| Formula | Symmetry | Method | Result |
|---|---|---|---|
| rhombohedral Cs2NaGaF6 (cesium sodium gallium fluoride) | R-3m | r2SCAN | energy of formation -3.07 eV/atom |
| tetragonal Sr8Bi5I (strontium bismuth iodide) | I-4 | r2SCAN+rVV10 | bulk modulus 31 GPa |